Calculations on AgClHgS (Pmma) with PET-OMat-S (machine-learned potential) yield a formation enthalpy of -0.42 eV per atom.

With HSE06 hybrid DFT, we obtain for the (100) surface of Zr2PtSi2Ge (Pmn21) (4.0 Å film) (remark: doubtful: it includes the strain energy of another functional's geometry) a specific surface energy of 1.57 J m⁻².

With r2SCAN+D3(BJ)-ATM, we obtain for the S_Mo[0] defect (site 3 of 3) in a sheet of Mo3S10Ta2 (30-atom cell) a work function φ of 5.86 eV.

Calculations on BaAu2GaAl (P4/nmm) with MACE-MPA-0 (machine-learned potential) yield a lowest zone-center optical phonon frequency (negative if imaginary) of 24.30 cm⁻¹.

With MACE-MPA-0 (machine-learned potential), we obtain for Zr3Ir2NiZnAl2 (Amm2) (remark: without LO-TO splitting) a highest phonon wavenumber at q = 0 (without LO–TO splitting) of 278 cm⁻¹.

Calculations on AgS4ScSn (Imma) with HSE06 hybrid DFT yield a hole effective mass (harmonic mean over directions) of 0.591 m_0.

With r2SCAN+SOC, we obtain for the Zn_Ga defect in GaLaPd2 (R-3m) (1 in 8) (remark: doubtful: it includes the strain energy of another functional's geometry) a substitutional energy of 0.36 eV.

Calculations on the (11-20) surface of LaZnPS (R-3m) (8.6 Å film) with HSE06 hybrid DFT yield a calculated Eg of 2.25 eV.

Calculations on a sheet of MnSnS4 with HSE06 hybrid DFT yield a calculated largest gap near EF of 1.088 eV, a calculated highest occupied to lowest unoccupied eigenvalue gap of 1.088 eV and a highest spin moment of any atom of 3.541 Bohr magnetons.

With r2SCAN meta-GGA, we obtain for V6WMo (P4/mmm) a length of lattice vector a of 4.280 angstrom and a lattice parameter c of 6.042 angstrom.

With r2SCAN+D3(BJ)-ATM, we obtain for a (110)-oriented surface of Bi2O6Se (Ccce) (8.0 Å film) a calculated direct gap Eg,dir of 3.143 eV.

With DFT-LDA, we obtain for the Sb_Pd defect (site 2 of 2) in Ni3Ti-type Pd3Ti (1 in 36) (remark: doubtful: it includes the strain energy of another functional's geometry) a substitutional energy of 1.64 eV.

With DFT-LDA, we obtain for a (001) film of Ag8Zn2Ga (about 12 Å thick (on the ordered crystal's own axes)) a density of states N(E) averaged over approximately EF ± 0.2 eV of 0.358 states/eV per atom.

Calculations on a (100)-oriented surface of S2Sc2Se (Immm) (11.1 Å film) with r2SCAN meta-GGA yield a specific surface energy of 1.03 J m⁻².

With HSE06 hybrid DFT, we obtain for the V_Ni[0] defect (site 3 of 4) in Ni9Sb2Ti (P4/mmm) (48-atom cell, from the pure elements) (remark: doubtful: it includes the strain energy of another functional's geometry) an energy of formation of 0.69 eV.

With r2SCAN meta-GGA, we obtain for a (010)-oriented surface of CdS3Te2Zn4 (Imm2) (6.1 Å film) an ionization potential (IP) of 4.99 eV.